Computed values

crystal; symmetry; system; theory; calculated smallest direct gap [eV]
rhombohedral NbInO3; R-3, no. 148; 2D slab, layer count 1; HSE12; 3.656